Calculations on CoRbPBr in Cc with PBEsol yield a maximum site-projected spin moment of 1.529 μB.
With PBEsol, we obtain for lutetium tantalate (LuTaO4) in P-4m2 a computed minimum direct energy gap of 2.629 eV.